Computed values

r2SCAN predicts that RhZnAgF6 (P-31c) (at 300 K) has a frequency at 50% cumulative lattice thermal conductivity of 44 cm^-1 and a frequency at 90% cumulative lattice thermal conductivity of 151 cm^-1.